Au₃Cu₂(001) surface (space group Immm, No. 71), 7.5 Å film | TM | theoretical electronic band gap: 0.00 eV
In₄AlGaAs₂Sb₄ (space group C222, No. 21) | HSE06 | theoretical electronic band gap: 0.00 eV
BaYNO (space group Pca2₁, No. 29) | HISS | theoretical electronic band gap: 3.29 eV
La3Ag2Al4, (001) film, about 8 Å thick (on the ordered crystal's own axes), with In for the outermost Al | LDA | theoretical electronic band gap: 0.00 eV
Y2Pd2Al (space group P4/mbm), (100) surface, 11.1 Å film | HSE06 | theoretical electronic band gap: 0.00 eV
IrAsSe (space group P2₁3, No. 198) | HSE06 | theoretical electronic band gap: 2.19 eV
Mg₈S₃O₂SeTe₂ (space group Pmm2, No. 25) | HSE12s | theoretical electronic band gap: 0.73 eV
NiC₄N₂H₈O₄ (space group C2/m, No. 12) | PBEsol | theoretical electronic band gap: 0.72 eV
Rh₃Sn(111) surface (space group Pm-3m, No. 221), 9.0 Å film | WC | theoretical electronic band gap: 0.00 eV
Sc₅Co₄Sn(110) surface (space group P4/mmm, No. 123), 6.5 Å film | HSE06 | theoretical electronic band gap: 0.00 eV
HfZr₃GaSi (space group C2, No. 5) | HISS | theoretical electronic band gap: 0.00 eV
Ba₂Cu₂O₃ (space group C2/m, No. 12) | HSE06 | theoretical electronic band gap: 3.50 eV
SrMg₂As₂ (space group P-3m1, No. 164) | HSE06 | theoretical electronic band gap: 1.96 eV
TiVMoCo(110) surface (space group P4mm, No. 99), 10.6 Å film | LDA | theoretical electronic band gap: 0.00 eV
Mn2Ti3O8 (space group C2/m) | r2SCAN (remark: not the ground state) | theoretical electronic band gap: 1.24 eV
CoAu₂AgIn(11-20) surface (space group P3m1, No. 156), 8.7 Å film | PBEsol | theoretical electronic band gap: 0.00 eV
Al4Te3S3 (space group Cm) | evGW0@r2SCAN | theoretical electronic band gap: 3.88 eV
Hf₅VRu₄(110) surface (space group P4/mmm, No. 123), 4.5 Å film | r2SCAN (remark: not the ground state; doubtful) | theoretical electronic band gap: 0.00 eV
Hf₂Ta₃VC₆(100) surface (space group C2/m, No. 12), 4.7 Å film | HSE12s | theoretical electronic band gap: 0.00 eV
Pb₄CdS₃Se₂(11-20) surface (space group R3m, No. 160), 8.3 Å film | PBEsol | theoretical electronic band gap: 1.35 eV
Al₂Ga₃N₃As₂ (space group C2, No. 5) | r2SCAN+D3(BJ) | theoretical electronic band gap: 1.47 eV
SrAg₂Al₂(100) surface (space group I4/mmm, No. 139), 4.3 Å film | HSE06 | theoretical electronic band gap: 0.00 eV
Hf₄NiGe (space group I422, No. 97) | MS-PBEl | theoretical electronic band gap: 0.00 eV
ordered In₀.₂₅Ga₀.₇₅Se (space group P2/m, No. 10) | PBEsol+D3(BJ) | theoretical electronic band gap: 0.79 eV
Ag₄Cu(110) surface (space group P4/mmm, No. 123), 6.1 Å film | r2SCAN+D3(BJ) | theoretical electronic band gap: 0.00 eV
Sc2In2Ga3N7 (space group Cm) | HSE12s | theoretical electronic band gap: 2.98 eV
LaScNi₂Si₂(11-20) surface (space group P-3m1, No. 164), 4.1 Å film | r2SCAN | theoretical electronic band gap: 0.00 eV
CdClI (space group P2₁/m, No. 11) | HISS | theoretical electronic band gap: 3.94 eV
CaOCl (space group C2/m, No. 12) | HISS | theoretical electronic band gap: 6.25 eV
Pb₂HfRuO₆(100) surface (space group I4/m, No. 87), 5.6 Å film | r2SCAN (remark: doubtful: the run may have ended in a false, metastable or unconverged electronic or spin state) | theoretical electronic band gap: 0.48 eV
Y₂Ir₃Ga (space group P6₃/mmc, No. 194) | HISS | theoretical electronic band gap: 0.00 eV
Ba2AgSi, (11-20) film, about 9 Å thick (on the ordered crystal's own axes) | HSE06 (remark: doubtful: a missing or small moment may come from starting with too little spin, or none) | theoretical electronic band gap: 0.00 eV